Computed values

According to LDA, a neutral Bi-on-Mg antisite (10-fold site) in Mg6AuBi2 (P-62m) (27-atom cell, from the pure elements) (remark: doubtful: it includes the strain energy of another functional's geometry) has a formation energy E_f of 1.08 eV. At the PBEsol level, a neutral missing titanium atom (site 5 of 5) in ZrTi7C4 (Pm) (pure-element reservoirs, 36-atom supercell) shows a formation energy E_f of 4.83 eV. At the r2SCAN level, neutral cadmium on the magnesium site in MgCdZn2Se4 (P3m1) (pure-element reservoirs, 32-atom supercell) shows a formation energy E_f of 1.45 eV. According to vdW-DF2, a neutral Ag vacancy (site 2 of 2) in Ag3CuI4 (I-42m) (32-atom cell, from the pure elements) has a formation energy E_f of 0.42 eV. According to r2SCAN+rVV10, neutral manganese on the iridium site in Mn2IrAl (F-43m) (pure-element reservoirs, 32-atom supercell) has a formation energy E_f of 2.26 eV. According to r2SCAN, a neutral missing antimony atom (site 7 of 7) in Ga2Al5Sb7 (R3m) (pure-element reservoirs, 42-atom supercell) has a formation energy E_f of 3.98 eV. According to MACE-MPA-0 (machine-learned potential), neutral iodine on the ruthenium site in RuI3 (P63/mcm) (24-atom supercell, I-rich conditions) (remark: doubtful: it includes the strain energy of another functional's geometry) has a formation energy E_f of 0.94 eV. At the r2SCAN level, a neutral missing tellurium atom (site 4 of 4) in Cd3STe2 (P3m1) (pure-element reservoirs, 48-atom supercell) shows a formation energy E_f of 2.87 eV. At the r2SCAN level, a neutral Y vacancy (14-fold site) in MgY4Rh5 (P4/mmm) (40-atom cell, from the pure elements) (remark: doubtful) shows a formation energy E_f of 4.05 eV. According to HSE06, a neutral missing phosphorus atom in In4PAs3 (R-3m) (pure-element reservoirs, 32-atom supercell) (remark: doubtful: it includes the strain energy of another functional's geometry) has a formation energy E_f of -0.05 eV. At the MACE-MPA-0 (machine-learned potential) level, a neutral missing tantalum atom in ScTaAl4 (F-43m) (pure-element reservoirs, 24-atom supercell) shows a formation energy E_f of 1.73 eV. At the PBEsol level, a neutral missing selenium atom (site 8 of 8) in Cd7ZnSe8 (Cm) (pure-element reservoirs, 32-atom supercell) shows a formation energy E_f of 2.56 eV. At the HSE06 level, neutral silicon on the nickel site in TaNiSi (Pnma) (pure-element reservoirs, 24-atom supercell) (remark: doubtful: it includes the strain energy of another functional's geometry) shows a formation energy E_f of 1.01 eV. At the MS-B86bl level, neutral palladium on the platinum site in PtPdCu6 (P4/mmm) (pure-element reservoirs, 32-atom supercell) (remark: doubtful: it includes the strain energy of another functional's geometry) shows a formation energy E_f of 0.15 eV. At the PET-OMat-S (machine-learned potential) level, a neutral interstitial carbon atom in NiHfP2 (P4/nmm) (pure-element reservoirs, 32-atom supercell) shows a formation energy E_f of 3.50 eV. According to MACE-MPA-0 (machine-learned potential), neutral iron on the niobium site in ZrNb2Fe9 (R-3m) (pure-element reservoirs, 36-atom supercell) has a formation energy E_f of 1.04 eV. According to LDA, a neutral missing cobalt atom in SrCoSi (P4/nmm) (pure-element reservoirs, 24-atom supercell) (remark: doubtful: it includes the strain energy of another functional's geometry) has a formation energy E_f of 1.61 eV. At the PBEsol level, a neutral missing tellurium atom (site 2 of 3) in a sheet of Sb6STe8 (pure-element reservoirs, 30-atom supercell) shows a formation energy E_f of 1.60 eV. According to vdW-DF3-opt2, the neutral hafnium self-interstitial in HfZrSn2S8 (I-4m2) (pure-element reservoirs, 24-atom supercell) (remark: doubtful: it includes the strain energy of another functional's geometry) has a formation energy E_f of -1.72 eV. According to HSE06, a neutral Ge vacancy (site 5 of 10) in Ge10Si5C (P1) (32-atom cell, from the pure elements) (remark: doubtful: it includes the strain energy of another functional's geometry) has a formation energy E_f of 2.93 eV. According to vdW-DF2, the neutral arsenic self-interstitial in B6P3AsSb2 (Cm) (pure-element reservoirs, 36-atom supercell) (remark: doubtful: it includes the strain energy of another functional's geometry) has a formation energy E_f of 8.01 eV. According to PBEsol, a neutral Si vacancy (site 1 of 3) in Ca2Rh3AlSi4 (P-4m2) (30-atom cell, from the pure elements) has a formation energy E_f of 1.75 eV. According to HSE06, a neutral missing selenium atom in CuIn5S4Se4 (P-42m) (pure-element reservoirs, 28-atom supercell) (remark: doubtful: it includes the strain energy of another functional's geometry) has a formation energy E_f of 2.03 eV. According to PBEsol, a neutral Mo vacancy in MoCoGe4 (Pmc21) (24-atom cell, from the pure elements) has a formation energy E_f of 1.58 eV. At the SevenNet-0 (machine-learned potential) level, a neutral interstitial oxygen atom in Ru2CuAl3 (P4/mmm) (pure-element reservoirs, 24-atom supercell) shows a formation energy E_f of -1.23 eV. At the r2SCAN level, a neutral In vacancy (next to 4 In and 8 Ir) in Ir5In3 (Cmmm) (32-atom cell, In-rich) shows a formation energy E_f of 2.29 eV. According to rev-vdW-DF2, neutral selenium on the tungsten site (next to 4 S and 2 Se) in W2S3Se (Imm2) (pure-element reservoirs, 24-atom supercell) (remark: doubtful: it includes the strain energy of another functional's geometry) has a formation energy E_f of 6.17 eV. At the PBEsol level, a neutral missing palladium atom (site 1 of 3) in Ca2Pd4CuAs3 (P-4m2) (pure-element reservoirs, 30-atom supercell) shows a formation energy E_f of 1.10 eV. At the HSE06 level, a neutral missing niobium atom in NbW7 (R-3m) (32-atom supercell, Nb-rich conditions) (remark: doubtful: it includes the strain energy of another functional's geometry) shows a formation energy E_f of 4.80 eV. At the HSE06 level, neutral aluminum on the magnesium site in Mg3Al2Se6 (R3) (pure-element reservoirs, 33-atom supercell) (remark: doubtful: it includes the strain energy of another functional's geometry) shows a formation energy E_f of 2.48 eV. At the OFR2 level, a neutral Ta vacancy in SrTaIr (P4/nmm) (24-atom cell, from the pure elements) (remark: doubtful: it includes the strain energy of another functional's geometry) shows a formation energy E_f of 2.59 eV. At the HSE06 level, neutral silver on the palladium site in SrPdAg4 (F-43m) (pure-element reservoirs, 24-atom supercell) (remark: doubtful: it includes the strain energy of another functional's geometry) shows a formation energy E_f of 0.26 eV.